Simulation summary

r2SCAN+rVV10 run on KDy2Cl7 (space group P21/c) finished: m_e* (5° from a*) = 1.5 m₀, electron m* (∥ b) = 2.2 m₀, conduction-band effective mass at 5° from the c axis = 3.4 m₀
r2SCAN+rVV10 run on trigonal Na₃ScBr₆ (space group P-31c, no. 163) finished: in-plane electron effective mass m*_ab = 28 m₀, c-axis electron effective mass = 13 m₀
r2SCAN+U run on orthorhombic Ba₆Ni₇F₂₆ (space group Immm, no. 71) finished: electron effective mass along the a axis = 3.4 m₀
DFT-r2SCAN run on monoclinic TiNb₂O₇ (space group Cm, no. 8) finished: electron m* (∥ b) = 0.47 m₀, conduction-band effective mass at 8° from the c axis = 1.2 m₀, m_e* (8° from a*) = 2.9 m₀
r2SCAN+rVV10 run on monoclinic RbCrP₂Se₄S₃ (space group C2, no. 5) finished: electron m* (∥ b) = 2.0 m₀, m_e* (15° from [101]) = 14 m₀, m_e* (2° from [10−1]) = 25 m₀
r2SCAN+rVV10 run on tetragonal CsKGeBr₄ (space group I4mm, no. 107) finished: in-plane electron effective mass m*_ab = 0.17 m₀, c-axis electron effective mass = 10 m₀
r2SCAN+rVV10 run on CuRe2O8·4H2O (space group P-1) finished: effective electron mass along a direction 6° from [010] = 30 m₀
r2SCAN+rVV10 run on C18H14N2 (space group Pc) finished: c-axis electron effective mass = 2.1 m₀, electron m* (∥ b) = 2.3 m₀
r2SCAN+rVV10 run on orthorhombic Cs₂AgCaBr₅ (space group Cmc2₁, no. 36) finished: electron effective mass along the a axis = 0.34 m₀, c-axis electron effective mass = 0.41 m₀, electron m* (∥ b) = 0.53 m₀
DFT-r2SCAN run on tetragonal Zn₂SiSe₄ (space group I-42m, no. 121) finished: in-plane electron effective mass m*_ab = 0.19 m₀, c-axis electron effective mass = 0.41 m₀
r2SCAN+rVV10 run on SrBiGaS4 (space group P21/m) finished: electron m* (∥ b) = 0.47 m₀, effective mass of electrons at an angle of 3° to the normal of the ab plane = 0.78 m₀, electron effective mass along a direction 3° from [100] = 2.8 m₀
DFT-r2SCAN run on monoclinic PbHfGeO₅ (space group C2/c, no. 15) finished: effective mass of electrons at an angle of 6° to the normal of the ab plane = 0.69 m₀, electron effective mass along a direction 6° from [100] = 1.1 m₀, electron m* (∥ b) = 5.1 m₀
DFT-r2SCAN run on LiNd2OsO6 (space group P21/c) finished: m_e* (20° from [101]) = 2.2 m₀, electron m* (∥ b) = 4.0 m₀, m_e* (15° from [10−1]) = 5.2 m₀
DFT-r2SCAN run on AuScAs2O7 (space group C2) finished: m_e* (6° from [101]) = 0.41 m₀, conduction-band effective mass at 22° from the c axis = 0.60 m₀, electron m* (∥ b) = 0.70 m₀
r2SCAN+rVV10 run on orthorhombic CsCoScSe₃ (space group Cmcm, no. 63) finished: c-axis electron effective mass = 1.1 m₀, electron effective mass along the a axis = 2.0 m₀
DFT-r2SCAN run on NASICON-type KSn₂(PO₄)₃ finished: in-plane electron effective mass m*_ab = 0.57 m₀, c-axis electron effective mass = 0.51 m₀
r2SCAN+U run on monoclinic Sr₉Co₂Mn₅O₂₁ (space group C2/c, no. 15) finished: m_e* (15° from [101]) = 29 m₀
r2SCAN+rVV10 run on monoclinic Rb₂SrSn₂Te₄ (space group C2/m, no. 12) finished: electron m* (∥ b) = 0.13 m₀, effective mass of electrons at an angle of 11° to the normal of the ab plane = 0.39 m₀, electron effective mass along a direction 11° from [100] = 2.0 m₀
DFT-r2SCAN run on orthorhombic RaAlH₅ (space group Pna2₁, no. 33) finished: electron m* (∥ b) = 0.52 m₀, c-axis electron effective mass = 0.73 m₀, electron effective mass along the a axis = 0.74 m₀
DFT-r2SCAN run on orthorhombic Eu(BF₄)Cl (space group Pmn2₁, no. 31) finished: c-axis electron effective mass = 1.2 m₀, electron effective mass along the a axis = 1.4 m₀, electron m* (∥ b) = 2.4 m₀
DFT-r2SCAN run on rhombohedral Cs₂Pa(BO₃)₂ (space group R-3m, no. 166) finished: in-plane electron effective mass m*_ab = 2.0 m₀, c-axis electron effective mass = 2.9 m₀
r2SCAN+U+rVV10 run on KCoVCl6 (space group C2) finished: electron effective mass along the a axis = 7.2 m₀, electron m* (∥ b) = 11 m₀
r2SCAN+rVV10 run on monoclinic Tl₂PbPuCl₈ (space group P2/m, no. 10) finished: m_e* (2° from [101]) = 18 m₀
r2SCAN+rVV10 run on Cs6WP4 (space group P63mc) finished: in-plane electron effective mass m*_ab = 4.4 m₀, c-axis electron effective mass = 2.7 m₀
r2SCAN+rVV10 run on hexagonal LaHICl (space group P6₃mc, no. 186) finished: in-plane electron effective mass m*_ab = 3.1 m₀, c-axis electron effective mass = 20 m₀
DFT-r2SCAN run on rhombohedral Ac₂H₄Te (space group R-3m, no. 166) finished: in-plane electron effective mass m*_ab = 0.84 m₀, c-axis electron effective mass = 3.6 m₀
r2SCAN+rVV10 run on monoclinic C₁₀H₈CdN₆Se₂ (space group P2₁/c, no. 14) finished: electron m* (∥ b) = 2.1 m₀, effective mass of electrons at an angle of 19° to the normal of the ab plane = 36 m₀, electron effective mass along a direction 19° from [100] = 50 m₀
r2SCAN+rVV10 run on triclinic C₇H₇Cl₂CuNO (space group P-1, no. 2) finished: m_e* (4° from [111]) = 12 m₀
r2SCAN+rVV10 run on KSbCl6 (space group C2/c) finished: electron m* (∥ b) = 1.0 m₀, effective mass of electrons at an angle of 15° to the normal of the ab plane = 1.1 m₀, electron effective mass along a direction 15° from [100] = 1.6 m₀
r2SCAN+rVV10 run on orthorhombic Ba₂Ge₂Se₅ (space group Pnma, no. 62) finished: electron m* (∥ b) = 0.52 m₀, electron effective mass along the a axis = 0.77 m₀, c-axis electron effective mass = 0.81 m₀
r2SCAN+rVV10 run on Sr4Se3S (space group P4/mmm) finished: in-plane electron effective mass m*_ab = 0.39 m₀, c-axis electron effective mass = 0.42 m₀
DFT-r2SCAN run on 2H-AuAlO2 (space group P63/mmc) finished: in-plane electron effective mass m*_ab = 1.2 m₀, c-axis electron effective mass = 0.29 m₀